We ran r²SCAN+SOC on TiCrP [P-62m] and found that its magnetocrystalline anisotropy constant is 0.12 MJ/m³ and its E_MAE is 0.029 meV per magnetic atom.

We ran GGA-PBEsol on C14 MgCo2 [P63/mmc] and found that its ħω_p (majority spin) is 3.1 eV, its majority-spin density of states at the Fermi level is 0.26 per eV per atom, its EPC constant λ (majority spin) is 0.15, its transport e-ph coupling strength of majority-spin electrons is 0.17, its spin-resolved plasma frequency (minority channel) is 2.7 eV and its Fermi-level DOS of minority-spin electrons is 0.92 per eV per atom.

When Ti3Fe8In [R3m, #160] is calculated with r²SCAN+SOC, the magnetocrystalline anisotropy constant is -0.16 MJ/m³ and the E_MAE is -0.018 meV per magnetic atom.

When Ag2ZnIn2S5 [Cm, #8] is calculated with r²SCAN+SOC (remark: The undoped crystal's own electrons and holes change the coefficient by 10 μV/K or more up to 10¹⁸ per cm³ at 600 K and up to 10¹⁹ at 900 K, and the second set's often at heavier doping and lower temperature too. Those values, of which some even have their sign reversed, hang on the gap, and on giving electrons and holes the same relaxation time. r2SCAN usually makes a gap too narrow. HSE06 gives these bands a gap of 1.25 eV), the Seebeck coeff. (intrinsic, 3rd most conductive direction, 300 K) is -980 μV K⁻¹.

We ran r²SCAN on Sr8AgIn2 [C2/m, #12] and found that its plasma energy ħω_p is 1.23 eV, its rms band velocity at the Fermi level is 2.02 ×10⁵ m/s, its resistivity–mean free path product (ρλ) is 72.8 ×10⁻¹⁶ Ω m², its min. plasma freq. is 0.94 eV, its max. plasma freq. is 1.43 eV and its figure of merit ρλ along the optimal transport axis is 59.4 ×10⁻¹⁶ Ω m².

When Al on Si's site next to C on O's site in alpha-quartz SiO2 [P3221] is calculated with r²SCAN (remark: Al_Si–C_O(-1) is lower with its parts further apart), the E_bind for Al(Si) (q = -1) + C(O) (q = 0) -> (Al(Si)–C(O)) (q = -1) (> 0 is attractive) is -0.44 eV.

We ran r²SCAN on TiTaC [P3m1, #156] and found that its lowest plasmon energy ħω_pl is 19.12 eV and its bandwidth of hyperbolic dispersion is 0.00 eV.

We ran HSE on Ga(i) in La3GaO6 [Cmc2_1, #36] (remark: further charges may be stable) and found that its triple acceptor level (2−/3−) above E_v is 4.68 eV and its triple acceptor level (2−/3−) below E_c is 0.80 eV.

We ran r²SCAN on Mg3AuSn [Pmma] and found that its V_zz(Au) is 4.01 ×10²¹ V/m², its EFG asymmetry parameter η at the Au site is 0.43, its Au quadrupolar coupling magnitude is 53.0 MHz and its highest ν_NQR(Au) is 27.3 MHz.

We ran r²SCAN on HgZn(AsO4)(OH) [Pnma, #62] and found that its V_zz(Hg) is -45.2 ×10²¹ V/m², its EFG asymmetry parameter η at the Hg site is 0.09, its Hg quadrupolar coupling magnitude is 423 MHz and its highest ν_NQR(Hg) is 212 MHz.

When KAuTe [Pmma, #51] is calculated with r²SCAN+rVV10, the V_zz(Au) is -40.3 ×10²¹ V/m² and the EFG asymmetry parameter η at the Au site is 0.56.

We ran r²SCAN on the 193Ir Mössbauer spectrum of Y3NiIr2In3 [P-62m, #189] and found that its QS(Ir) is 4.49 mm/s, its V_zz(Ir) is 29.1 ×10²¹ V/m² and its EFG asymmetry parameter η at the Ir site is 0.00.

We ran r²SCAN on Mg2RuIrSn4 [Amm2, #38] and found that its V_zz(Ir) is -8.15 ×10²¹ V/m² and its EFG asymmetry parameter η at the Ir site is 0.19.

We ran r²SCAN shifted to the HSE06 gap on SrRhIrO6 [P312, #149] and found that its ordinary refractive index at 589 nm is 2.19 and its index of refraction for c-polarized light (589 nm) is 1.94.

We ran r²SCAN on WRhPt2 [Pmmn, #59] and found that its V_zz(Pt) is -2.78 ×10²¹ V/m² and its EFG asymmetry parameter η at the Pt site is 0.48.

We ran HSE on Au(i) in glassy La0.2Al0.2O0.6 (averaged over sites) (remark: this method failed its lab check; a learned potential made the glass) and found that its double donor level (2+/+) above E_v is 0.79 eV, its double donor level (2+/+) below E_c is 4.48 eV, its donor level (+/0) above E_v is 3.50 eV, its donor level (+/0) below E_c is 1.77 eV, its acceptor level (0/−) above E_v is 2.61 eV and its acceptor level (0/−) below E_c is 2.65 eV.

We ran HSE on CsEu2F7 [C2/m, #12] and found that its calculated E_g^dir is 5.11 eV.

When PdPt2Ga2 [C2/m] is calculated with r²SCAN, the EFG asymmetry parameter η at the Pd site is 0.11, the V_zz(Pt) is 15.2 ×10²¹ V/m² and the EFG asymmetry parameter η at the Pt site is 0.40.

We ran HSE06+SOC on the interface of In0.3125Al0.5Ga0.1875N with In0.1875Al0.5Ga0.3125N, (0001) orientation, at the in-plane lattice constant of GaN (remark: the electron barrier from the first layer into the second missed its lab check) and found that its calculated band gap E_g of In0.3125Al0.5Ga0.1875N is 2.870 eV.

When Ba2PbIrO6 [C2/m, #12] is calculated with r²SCAN, the V_zz(Pb) is -1.47 ×10²¹ V/m².

When Ba6TeSe2S3 [C2/m, #12] is calculated with r²SCAN+SOC, the intrinsic S(900 K) along the σ_max axis is -274 μV K⁻¹.

When Ca2Ag5F12 [P-1, #2] is calculated with r²SCAN shifted to the HSE06 gap, the direct absorption coefficient at 589 nm is 30 per μm.

When BiTiSbO6 [P312] (at 300 K) is calculated with r²SCAN, the frequency at 50% cumulative lattice thermal conductivity is 103 cm⁻¹ and the frequency at 90% cumulative lattice thermal conductivity is 393 cm⁻¹.

When Hf on Ba's site in Ba4Hf3O10 [I4/mmm] (site 4e at 0 0 0.3, in the growth that favours it most) is calculated with r²SCAN with HSE06 band edges (remark: further charges may be stable), the defect formation energy at mid-gap is 0.41 eV.